Calculations on the Σ37 (750)[001] symmetric tilt grain boundary in bcc W with r2SCAN (remark: not checked against measurements) yield a work of separation of 5.37 J/m².
With PBEsol, we obtain for the Σ11 (113)[1-10] symmetric tilt grain boundary in diamond-cubic C (remark: not checked against measurements) a work of separation of 8.38 J/m².
Calculations on the Σ75 (7-51)[11-2] symmetric tilt grain boundary in fcc Au with r2SCAN (remark: not checked against measurements; a lower structure may exist; the work of separation may be too high; may not be converged; may depend on the cell's size; the boundary is a wide layer) yield a work of separation of 1.87 J/m².
With r2SCAN, we obtain for the Σ3 (110) twist grain boundary in CsCl-type IrAl (remark: not checked against measurements) a work of separation of 3.18 J/m².
With RPBE, we obtain for the Σ27 (552)[1-10] symmetric tilt grain boundary in bcc Fe (remark: not checked against measurements) a work of separation of 3.14 J/m².
Calculations on the Σ35 (513)[11-2] symmetric tilt grain boundary in rock-salt TaC with r2SCAN (remark: not checked against measurements) yield a work of separation of 3.83 J/m².
Calculations on the Σ7 (321)[-111] symmetric tilt grain boundary in fcc Ir with r2SCAN (remark: not checked against measurements) yield a work of separation of 4.77 J/m².
With r2SCAN, we obtain for the Σ7 (21-30)[0001] symmetric tilt grain boundary in hcp Hf (remark: not checked against measurements; the work of separation may be too high; may not be converged; may depend on the cell's size) a work of separation of 3.47 J/m².
With PBEsol, we obtain for the Σ17 (410)[001] symmetric tilt grain boundary in diamond-cubic Si (remark: not checked against measurements) a work of separation of 2.29 J/m².
Calculations on the (41$\bar{5}$1) twin boundary in ruthenium with the hexagonal close-packed structure with RPBE (remark: not checked against measurements) yield a work of separation of 3.87 J/m².
With PBEsol, we obtain for the metal-to-metal interface of fcc Cu(111) with an interfacial F dose of 3 × 10¹⁴ at/cm² (listed from the bottom up, close-packed rows parallel, the two leads aligned) (remark: the same calculation in r2SCAN missed its lab check; an idealized interface; the parted faces rebuild) a work of separation (at the weakest cut) of 2.46 J/m².
Calculations on the Σ33 (441)[1-10] symmetric tilt grain boundary in rock-salt TiN with r2SCAN (remark: not checked against measurements) yield a work of separation of 3.75 J/m².
Calculations on the Σ9 (221)[1-10] symmetric tilt grain boundary in CsCl-type RhAl with r2SCAN (remark: not checked against measurements) yield a work of separation of 3.14 J/m².
With RPBE, we obtain for the Σ7 (321)[-111] symmetric tilt grain boundary in rock-salt ZrN (remark: not checked against measurements) a work of separation of 2.03 J/m².
With PBEsol, we obtain for the Σ19 (532)[-111] symmetric tilt grain boundary in L12 Al3Sc (remark: not checked against measurements) a work of separation of 2.22 J/m².
Calculations on the (710) symmetric tilt boundary with a Σ25 misorientation about [001] in BCC molybdenum with PBEsol (remark: not checked against measurements) yield a work of separation of 5.41 J/m².
Calculations on the Σ3 (11$\bar{1}$)/($\bar{1}$$\bar{1}$5) asymmetric tilt grain boundary about [1$\bar{1}$0] in NiAl (CsCl structure) with r2SCAN (remark: not checked against measurements) yield a work of separation of 4.01 J/m².
With r2SCAN, we obtain for the Σ9 [1$\bar{1}$0] (111)/($\bar{1}$$\bar{1}$5) ATGB in fcc Ag (remark: not checked against measurements; may depend on the cell's size) a work of separation of 1.60 J/m².
Calculations on the Σ19 (116)[1$\bar{1}$0] symmetric tilt grain boundary in fcc Rh with PBEsol (remark: not checked against measurements) yield a work of separation of 4.57 J/m².
Calculations on hcp-Re symmetric tilt GB, GB plane (20$\bar{2}$3), tilt axis [1$\bar{2}$10] with PBEsol (remark: not checked against measurements) yield a work of separation of 6.08 J/m².
Calculations on the (10$\bar{1}$1) twin boundary in WC-type MoP with RPBE (remark: not checked against measurements) yield a work of separation of 2.66 J/m².
Calculations on 3.5 C atoms per nm² between two MnP-type NiSi(010) crystals (listed from the bottom up, close-packed rows parallel) with r2SCAN (remark: this method missed its lab check; an idealized interface; the parted faces rebuild) yield a work of separation (at the weakest cut) of 3.44 J/m².
Calculations on the (110) twin boundary in B20 CoSi with r2SCAN (remark: not checked against measurements; r2SCAN probably overstates its magnetism; a lower structure may exist; the cut leaves faces that lie above the crystal's plain ones) yield a work of separation of 3.67 J/m².
With RPBE, we obtain for Σ3 (11$\bar{1}$)/($\bar{1}$$\bar{1}$5)[1$\bar{1}$0] ATGB in fcc Al (remark: not checked against measurements; the work of separation may be too high) a work of separation of 1.26 J/m².
With PBEsol, we obtain for the (11-23)[1-100] symmetric tilt grain boundary in hcp Ti (remark: not checked against measurements; the work of separation may be too high; may not be converged; may depend on the cell's size; the boundary is a wide layer) a work of separation of 4.00 J/m².
With RPBE, we obtain for the Si-terminated fluorite CoSi2(111) / 8.2 B atoms per nm² / Si-terminated fluorite CoSi2(111) junction (listed from the bottom up, close-packed rows parallel, the two leads twinned) (remark: the same calculation in r2SCAN missed its lab check; an idealized interface; the parted faces rebuild) a work of separation (at the weakest cut) of 2.29 J/m².
Calculations on the Σ17 (223)[1-10] symmetric tilt grain boundary in fluorite NiSi2 with RPBE (remark: not checked against measurements; a lower structure may exist; may depend on the cell's size) yield a work of separation of 1.30 J/m².
With PBEsol, we obtain for the Σ33 [1$\bar{1}$0](441) symmetric tilt boundary in RuAl (CsCl structure) (remark: not checked against measurements; may not be converged) a work of separation of 3.67 J/m².
Calculations on the (133) twin boundary in TiSi$_2$ with the C54 structure (with a the shortest axis and c the longest) with RPBE (remark: not checked against measurements) yield a work of separation of 3.04 J/m².
Calculations on the bcc Mo(110) / 7.1 O atoms per nm² / bcc W(110) junction (listed from the bottom up, strained by up to 0.3%, close-packed rows parallel) with RPBE (remark: the same calculation in r2SCAN missed its lab check; an idealized interface; the parted faces rebuild) yield a work of separation (at the weakest cut) of 2.38 J/m².
With r2SCAN, we obtain for hcp-Os symmetric tilt GB, GB plane (20$\bar{2}$5), tilt axis [1$\bar{2}$10] (remark: not checked against measurements; a lower structure may exist; the cut leaves faces that lie above the crystal's plain ones; may depend on the cell's size) a work of separation of 6.21 J/m².
Calculations on MoSi$_2$ (C11b), (431) twin boundary with r2SCAN (remark: not checked against measurements) yield a work of separation of 3.14 J/m².